First-principles data

Task: estimate the ωB97M-V//PBE0-D3(BJ) result for the gas-phase reaction Al(OiPr)3 → Al(OH)(OiPr)2 + propene (remark: not checked against measurements).
Answer: ΔH^‡(298 K), single step 258.5 kJ mol⁻¹, one-step free-energy barrier, ΔG‡, at T = 298 K and p = 1 bar 253 kJ mol⁻¹, one-step free-energy barrier, ΔG‡, at T = 500 K and p = 1 bar 248 kJ mol⁻¹ and one-step free-energy barrier, ΔG‡, at T = 700 K and p = 1 bar 244 kJ mol⁻¹

Q: What does r²SCAN-D4//PBE0-D3(BJ) give for the gas-phase reaction SnH3(SiH3) → SnH2 + SiH4 (remark: not checked against measurements)?
A: The ΔH^‡(298 K), single step is 128.3 kJ mol⁻¹.